{"compound": "CrPS4", "space_group": "C2/m", "method": "rVV10", "bulk elastic modulus [GPa]": 34}
{"compound": "Cs3Rb2CuSb2(11-20) slab", "space_group": "R-3m", "system": "12.5 Å film", "method": "WC", "conduction band minimum below the vacuum level [eV]": 1.83}
{"compound": "Si4CGe3", "space_group": "P-4m2", "system": "phosphorus substitutional on germanium (site 1 of 2), 1 in 12", "method": "r2SCAN+SOC", "D(E) averaged from about 0.4 eV below to about 0.4 eV above EF [states/eV per atom]": 0.134}
{"compound": "ilmenite-type ZnTiO3", "space_group": "R-3", "system": "sodium substitutional on zinc, 1 in 8", "method": "HSE06", "calculated widest band gap in the vicinity of the Fermi level [eV]": 4.777, "observed": "undoped ZnTiO3 (R-3): band gap = 3.1 eV"}
{"compound": "Mg3ScPt12", "space_group": "P4/mmm", "system": "neutral scandium-on-magnesium antisite (site 1 of 2), 32-atom cell, from the pure elements", "method": "PBEsol", "ΔEf [eV]": -2.10}
{"compound": "MgTi3C", "space_group": "Pm-3m", "system": "copper substitutional on magnesium, 1 in 7", "method": "LDA", "D(E) averaged from about 0.4 eV below to about 0.4 eV above EF [states/eV per atom]": 0.697}
{"compound": "HfZr3STe7", "space_group": "P3m1", "method": "r2SCAN+D3(BJ)-ATM", "D(E) averaged from about 0.4 eV below to about 0.4 eV above EF [states/eV per atom]": 0.220}
{"compound": "In4AlPSb4(100) slab", "space_group": "Imm2", "system": "8.9 Å film", "method": "HISS", "calculated lowest direct band-gap energy E_dir [eV]": 1.598}
{"compound": "PtFeO2", "system": "(11-20) film, about 8 Å thick (on the ordered crystal's own axes), with Co for the outermost Fe", "method": "BEEF-vdW", "D(E) averaged from about 0.2 eV below to about 0.2 eV above EF [states/eV per atom]": 0.874, "electron spin polarization in an energy window around EF [%]": -25.96, "largest local spin magnetic moment μ_spin [μ_B]": 1.958}
{"compound": "RuNi2Al3", "space_group": "P4/mmm", "system": "(101) surface, 5.6 Å film", "method": "r2SCAN", "mean nearest-neighbour (NN) spacing [Å]": 2.411, "film thickness measured between the outermost atomic centers [Å]": 4.462, "minimum distance between any two atoms [Å]": 2.380}
{"compound": "Mg2Y4MnCrB2", "space_group": "I4/mmm", "method": "HSE06", "longitudinal sound velocity vl (polycrystalline) [km s⁻¹]": 5.740, "polycrystalline shear wave velocity [km s⁻¹]": 3.558, "θD from the mean sound velocity [K]": 413.7}
{"compound": "TaMnTe2", "space_group": "P2_1/c", "system": "sheet, 1 layer", "method": "rVV10", "ΔHf [eV atom⁻¹]": -0.08}
{"compound": "Rh4Co(110) slab", "space_group": "I4/m", "system": "4.2 Å film", "method": "r2SCAN+rVV10", "D(E) averaged from about 0.2 eV below to about 0.2 eV above EF [states/eV per atom]": 0.983, "electron spin polarization in an energy window around EF [%]": -37.28, "largest local spin magnetic moment μ_spin [μ_B]": 2.319}
{"compound": "Na2LiRhH6", "space_group": "Fm-3m", "system": "Pb substituting for Li, 1 in 4", "method": "r2SCAN", "remark": "doubtful", "substitution energy E_sub [eV]": 3.82}
{"compound": "Pt12PdIn3", "space_group": "P4/mmm", "system": "magnesium substitutional on indium (site 1 of 2), 1 in 6", "method": "PBEsol", "D(E) averaged from about 0.4 eV below to about 0.4 eV above EF [states/eV per atom]": 0.840}
{"compound": "ZnGa2Se4", "space_group": "Fd-3m", "method": "GAM", "ΔHf [eV atom⁻¹]": -0.33}
{"compound": "Ga4AlP3As2", "space_group": "R3m", "method": "DD-r2SCANH", "calculated widest band gap in the vicinity of the Fermi level [eV]": 2.177, "calculated energy separation between the highest filled and lowest empty states [eV]": 2.177}
{"compound": "PtNi2", "system": "(010) film, about 11 Å thick, with Fe for the outermost Ni", "method": "HSE06", "D(E) averaged from about 0.2 eV below to about 0.2 eV above EF [states/eV per atom]": 0.423, "electron spin polarization in an energy window around EF [%]": -41.16, "largest local spin magnetic moment μ_spin [μ_B]": 3.565}
{"compound": "Nb3Au2", "space_group": "I4/mmm", "method": "PBEsol", "D(E) averaged from about 0.4 eV below to about 0.4 eV above EF [states/eV per atom]": 0.652}
{"compound": "Heusler FeCo2Ga", "system": "chromium substitutional on iron, 1 in 8", "method": "PET-OMat-S (machine-learned potential)", "substitution energy E_sub [eV]": 0.63}
{"compound": "CsInBr3", "space_group": "P-1", "system": "S substituting for Br (site 1 of 3), 1 in 18", "method": "HSE06", "remark": "doubtful", "calculated widest band gap in the vicinity of the Fermi level [eV]": 1.344}
{"compound": "Mg2Cd3S4Te", "space_group": "R3m", "method": "HSE06", "calculated lowest direct band-gap energy E_dir [eV]": 1.248}
{"compound": "CaZnIn", "space_group": "Pnma", "system": "neutral missing indium atom, 24-atom cell", "method": "HSEsol", "D(E) averaged from about 0.4 eV below to about 0.4 eV above EF [states/eV per atom]": 0.372}
{"compound": "ordered Ge0.3125Si0.6875", "space_group": "Cm", "system": "neutral missing silicon atom (site 3 of 11), 32-atom cell", "method": "r2SCAN", "remark": "doubtful: a label or description may not fit the structure that was computed", "average outward relaxation of the first-neighbor shell around the defect [Å]": -0.573, "largest displacement of a host atom [Å]": 2.000}
{"compound": "Sn3Ge3Si8", "space_group": "R3m", "method": "HSE06", "calculated widest band gap in the vicinity of the Fermi level [eV]": 0.516, "calculated energy separation between the highest filled and lowest empty states [eV]": 0.516}
{"compound": "MgCoAs", "space_group": "Pnma", "method": "r2SCAN+rVV10", "D(E) averaged from about 0.4 eV below to about 0.4 eV above EF [states/eV per atom]": 0.580}
{"compound": "anatase TiO2", "system": "palladium substitutional on titanium, 10% Pd", "method": "GW (G₀W₀@r2SCAN)", "calculated widest band gap in the vicinity of the Fermi level [eV]": 3.218, "calculated energy separation between the highest filled and lowest empty states [eV]": 3.218, "observed": "undoped TiO2 (anatase, I41/amd): band gap = 3.2 eV (bulk)"}
{"compound": "HfZrGe2O8", "space_group": "Pm", "system": "neutral hydrogen at an interstitial site, 24-atom cell", "method": "PBEsol", "calculated widest band gap in the vicinity of the Fermi level [eV]": 2.152, "calculated energy separation between the highest filled and lowest empty states [eV]": 0.000}
{"compound": "Sc3InGaN5(010) slab", "space_group": "Imm2", "system": "6.8 Å film", "method": "PET-MAD-S 1.6 (machine-learned potential)", "E_surf [J/m2]": 1.20}
{"compound": "Zr3MoC2N2(010) slab", "space_group": "Cm", "system": "4.8 Å film", "method": "HSE06", "D(E) averaged from about 0.2 eV below to about 0.2 eV above EF [states/eV per atom]": 0.253}
{"compound": "ScPtGa", "space_group": "P-62m", "system": "W substituting for Sc, 11.1% W", "method": "r2SCAN", "D(E) averaged from about 0.4 eV below to about 0.4 eV above EF [states/eV per atom]": 0.503}
{"compound": "Ta2FeIr2NiZn2", "space_group": "P-4m2", "system": "neutral zinc-on-tantalum antisite, 32-atom cell", "method": "PBEsol", "D(E) averaged from about 0.4 eV below to about 0.4 eV above EF [states/eV per atom]": 0.525, "electron spin polarization in an energy window around EF [%]": -13.45, "total spin moment ms of the cell [μ_B]": 1.761, "largest local spin magnetic moment μ_spin [μ_B]": 1.245}